Simulation summary

We ran rev-vdW-DF2 on the band of the Si-N stretch of NH bonded to Hf and Si (one mode per cell) at the reacting site after the step N-H* + Hf(NEtMe)4 → N-Hf(NEtMe)3* + HNEtMe on α-cristobalite SiO2(101) with 4.9 NH2 per nm² (1.6 nm² cell) (remark: not checked against measurements; one of several forms of this termination; the product may have lower forms) and found that its infrared intensity per cell for polarization perpendicular to the surface is 160 km/mol. We ran r2SCAN+rVV10 on the band of the wag of GeH2 bonded to Ge and Si (mixed with the twist of GeH2 bonded to Ge and Si; bend of SiH bonded to three Si; one mode per cell) at the reacting site after the step Ge2H6(g) → Ge2H5* + H* (at the two atoms of one dimer (bare Si and bare Si)) on Si(001)-(2×1) slab with the remaining surface sites passivated by hydrogen (supercell cross-section 2.4 nm²) (remark: not checked against measurements; the product may have lower forms) and found that its infrared intensity per cell for polarization perpendicular to the surface is 25 km/mol.